Computed values

When hexagonal ZrAuAl intermetallic in P63mc is calculated with HSEsol, the DOS within ~0.2 eV of EF is 0.204 states/eV per atom.
We ran PBEsol+SOC on V3S2Se4 in P-3m1 and found that its DOS within ~0.2 eV of EF is 0.546 states/eV per atom, its max. atomic spin moment ms is 0.802 Bohr magnetons and its magnitude of the largest atomic orbital magnetic moment is 0.007 Bohr magnetons.
When YPt2Cu in P4/mmm (on the lattice of YPt2Pd) is calculated with HISS, the DOS within ~0.2 eV of EF is 0.162 states/eV per atom and the ⟨vF⟩ is 8.658 10⁵ m/s.
When cubic aluminum telluride AlTe in Fm-3m is calculated with LDA+SOC, the DOS within ~0.2 eV of EF is 0.454 states/eV per atom and the ⟨vF⟩ is 9.656 10⁵ m/s.
When cubic Li3In intermetallic in Fm-3m (pressure: 3 GPa) is calculated with BEEF-vdW, the DOS within ~0.2 eV of EF is 0.377 states/eV per atom and the ⟨vF⟩ is 8.774 10⁵ m/s.
We ran r2SCAN+D3(BJ)-ATM+SOC on FrAgCuPo2 in I-4m2 and found that its DOS within ~0.2 eV of EF is 0.392 states/eV per atom.
When rock-salt InP in Fm-3m is calculated with HISS, the DOS within ~0.2 eV of EF is 0.406 states/eV per atom and the ⟨vF⟩ is 7.634 10⁵ m/s.
We ran DFT-HSE06 on trigonal Cr2SiMoC4 in P3m1 (using the Ti2SiMoC4 cell parameters) and found that its DOS within ~0.2 eV of EF is 0.175 states/eV per atom, its spin polarization near the Fermi level is 62.05 % and its max. atomic spin moment ms is 2.563 Bohr magnetons.
When orthorhombic AuSbS in Pmn21 is calculated with TASK, the DOS within ~0.2 eV of EF is 0.167 states/eV per atom.
When orthorhombic Pt2CuZn intermetallic in Pmmm is calculated with DFT-r2SCAN, the DOS within ~0.2 eV of EF is 0.333 states/eV per atom, the ⟨vF⟩ is 7.574 10⁵ m/s, the Drude plasma energy ħω_p averaged over directions is 6.934 eV and the ρ0λ averaged over transport directions is 9.334 10⁻¹⁶ Ω m².
We ran optB88-vdW on Zr6NiGa2 in P-62m (at 6 GPa) and found that its DOS within ~0.2 eV of EF is 1.074 states/eV per atom.
We ran DFT-r2SCAN on tetragonal iron cobalt aluminum carbide FeCo2AlC in P4/mmm (under biaxial strain of +2% in the (100) plane, other dimensions fixed) and found that its DOS within ~0.2 eV of EF is 0.480 states/eV per atom, its spin polarization near the Fermi level is -28.79 %, its max. atomic spin moment ms is 2.264 Bohr magnetons, its energy difference ΔE with respect to the unstrained lattice is 12.63 meV/atom and its mean in-plane stress (negative in compression) is 8.959 GPa.